HfO₂:Ce (6.25 cat%) in the monoclinic P21/c phase, -2% biaxial strain relative to the polar phase's (001) plane, lowest-energy orientation for this phase, one Hf₃₀Ce₂O₆₄ SQS cell; PBEsol (remark: not checked against measurements); shortest edge of the pseudocubic cell: 4.944 Å; middle edge of the pseudocubic cell: 5.142 Å; longest edge of the pseudocubic cell: 5.376 Å
monoclinic (P21/c) Hf0.5Zr0.5O2, clamped to the polar phase's (011) plane at -1% biaxial strain, in its own lowest orientation, one quasi-random Hf16Zr16O64 cell; r²SCAN (remark: not checked against measurements); shortest edge of the pseudocubic cell: 5.126 Å; middle edge of the pseudocubic cell: 5.214 Å; longest edge of the pseudocubic cell: 5.408 Å
polar Pca2₁ HfO₂ containing Ba on 3.12% of cation sites together with compensating O-site vacancies on 1.56% of O sites, +2% biaxial strain relative to the polar phase's (111) plane, lowest-energy orientation for this phase, one Hf₃₁BaO₆₃ SQS cell; r²SCAN (remark: not checked against measurements); shortest edge of the pseudocubic cell: 5.075 Å; middle edge of the pseudocubic cell: 5.118 Å; longest edge of the pseudocubic cell: 5.320 Å
monoclinic (P21/c) HfO₂ with La on 12.5% and Ce on 6.25% of cation sites and compensating vacancies on 3.12% of O sites, relaxed lattice parameters and positions (zero stress), one Hf₂₆La₄Ce₂O₆₂ SQS, no configurational averaging; HSE06 (remark: not checked against measurements); shortest edge of the pseudocubic cell: 5.207 Å; middle edge of the pseudocubic cell: 5.254 Å; longest edge of the pseudocubic cell: 5.383 Å
tetragonal Hf₀.₅Zr₀.₅O₂:Si (P42/nmc, Si at 6.25% of cations), +2% biaxial strain relative to the polar phase's (001) plane, lowest-energy orientation for this phase, one Hf₁₅Zr₁₅Si₂O₆₄ SQS cell; r²SCAN+rVV10 (remark: not checked against measurements; the tetragonal cell is distorted, and is tetragonal only on average); shortest edge of the pseudocubic cell: 4.995 Å; middle edge of the pseudocubic cell: 5.123 Å; longest edge of the pseudocubic cell: 5.400 Å
antipolar o-Hf₀.₅Zr₀.₅O₂ (Pbca) with 3.12% Mg cation substitution compensated by 1.56% vacancies on the O sublattice, +2% biaxial strain relative to the polar phase's (001) plane, lowest-energy orientation for this phase, one Zr₁₆Hf₁₅MgO₆₃ SQS cell; LDA (remark: not checked against measurements); shortest edge of the pseudocubic cell: 4.892 Å; middle edge of the pseudocubic cell: 5.096 Å; longest edge of the pseudocubic cell: 5.292 Å
antipolar o-Hf₀.₅Zr₀.₅O₂ (Pbca) with 6.25% Gd cation substitution compensated by 1.56% vacancies on the O sublattice, -1% biaxial strain relative to the polar phase's (111) plane, lowest-energy orientation for this phase, one Hf₁₅Zr₁₅Gd₂O₆₃ SQS cell; PBEsol (remark: not checked against measurements); shortest edge of the pseudocubic cell: 5.011 Å; middle edge of the pseudocubic cell: 5.072 Å; longest edge of the pseudocubic cell: 5.231 Å
antipolar o-ZrO₂ (Pbca) with 18.8% Sm cation substitution compensated by 4.69% vacancies on the O sublattice, relaxed lattice parameters and positions (zero stress), one Zr₂₆Sm₆O₆₁ SQS, no configurational averaging; LDA (remark: not checked against measurements; a more distorted form of the stress-free antipolar phase is lower); shortest edge of the pseudocubic cell: 5.091 Å; middle edge of the pseudocubic cell: 5.114 Å; longest edge of the pseudocubic cell: 5.219 Å
antipolar orthorhombic (Pbca) Hf0.5Zr0.5O2 with Ge on 6.25% of the cation sites, clamped to the polar phase's (111) plane at -2% biaxial strain, in its own lowest orientation, one quasi-random Hf15Zr15Ge2O64 cell; PBEsol (remark: not checked against measurements); shortest edge of the pseudocubic cell: 4.969 Å; middle edge of the pseudocubic cell: 5.013 Å; longest edge of the pseudocubic cell: 5.193 Å
antipolar orthorhombic (Pbca) Hf0.5Zr0.5O2 with Ca on 3.12% of the cation sites and compensating vacancies on 1.56% of the O sites, clamped to the polar phase's (111) plane at -2% biaxial strain, in its own lowest orientation, one quasi-random Zr16Hf15CaO63 cell; r²SCAN+rVV10 (remark: not checked against measurements); shortest edge of the pseudocubic cell: 4.989 Å; middle edge of the pseudocubic cell: 5.055 Å; longest edge of the pseudocubic cell: 5.209 Å
Ca-doped m-Hf₀.₅Zr₀.₅O₂ (P21/c), 6.25 cat% Ca, with 3.12% compensating O vacancies, 0% biaxial strain relative to the polar phase's (001) plane, lowest-energy orientation for this phase, one Hf₁₅Zr₁₅Ca₂O₆₂ SQS cell; r²SCAN (remark: not checked against measurements); shortest edge of the pseudocubic cell: 5.056 Å; middle edge of the pseudocubic cell: 5.272 Å; longest edge of the pseudocubic cell: 5.318 Å
Y-doped m-ZrO₂ (P21/c), 6.25 cat% Y, with 1.56% compensating O vacancies, -1% biaxial strain relative to the polar phase's (001) plane, lowest-energy orientation for this phase, one Zr₃₀Y₂O₆₃ SQS cell; PBEsol (remark: not checked against measurements); shortest edge of the pseudocubic cell: 5.015 Å; middle edge of the pseudocubic cell: 5.213 Å; longest edge of the pseudocubic cell: 5.356 Å
antipolar o-ZrO₂ (Pbca) with 3.12% Sr cation substitution compensated by 1.56% vacancies on the O sublattice, -2% biaxial strain relative to the polar phase's (111) plane, lowest-energy orientation for this phase, one Zr₃₁SrO₆₃ SQS cell; PBEsol (remark: not checked against measurements); shortest edge of the pseudocubic cell: 5.002 Å; middle edge of the pseudocubic cell: 5.066 Å; longest edge of the pseudocubic cell: 5.221 Å
antipolar o-Hf₀.₅Zr₀.₅O₂ (Pbca) with Ge substituted at 18.8% of the cation sites, relaxed lattice parameters and positions (zero stress), one Hf₁₃Zr₁₃Ge₆O₆₄ SQS, no configurational averaging; LDA (remark: not checked against measurements); shortest edge of the pseudocubic cell: 4.944 Å; middle edge of the pseudocubic cell: 5.004 Å; longest edge of the pseudocubic cell: 5.111 Å
monoclinic (P21/c) Hf0.5Zr0.5O2 with Y on 3.12% of the cation sites and H on 1.56% of the anion sites, stress-free, one quasi-random Zr16Hf15YO63H cell; HSE06 (remark: not checked against measurements); shortest edge of the pseudocubic cell: 5.148 Å; middle edge of the pseudocubic cell: 5.188 Å; longest edge of the pseudocubic cell: 5.320 Å
antipolar o-ZrO₂ (Pbca) with 9.38% Mg cation substitution compensated by 4.69% vacancies on the O sublattice, relaxed lattice parameters and positions (zero stress), one Zr₂₉Mg₃O₆₁ SQS, no configurational averaging; r²SCAN (remark: not checked against measurements); shortest edge of the pseudocubic cell: 5.068 Å; middle edge of the pseudocubic cell: 5.128 Å; longest edge of the pseudocubic cell: 5.193 Å